Formula	System	Theory	Remark	Result
an O vacancy with added N near the interface of amorphous La2O3 on amorphous HfO2	0.5 Å into the amorphous HfO2 from interface 1	HISS	one site in one model; a metastable level in HSE06; includes a wider rearrangement of the stack; the same calculation in HSE06 missed its lab check	Fermi level above the amorphous La₂O₃ VBM at which charge states +3 and +2 have equal formation energy 2.94 eV; Fermi level above the amorphous La₂O₃ VBM at which charge states +2 and +1 have equal formation energy 1.65 eV; Fermi level above the amorphous La₂O₃ VBM at which charge states +1 and 0 have equal formation energy 2.56 eV
an O vacancy with added 2 H near the interface of amorphous La2O3 on amorphous SiO2	0.5 Å into the amorphous La2O3 from interface 1	HSE06 hybrid DFT	one site in one model; a metastable level; includes a wider rearrangement of the stack; this method missed its lab check	Fermi level above the amorphous La₂O₃ VBM at which charge states +2 and +1 have equal formation energy 4.27 eV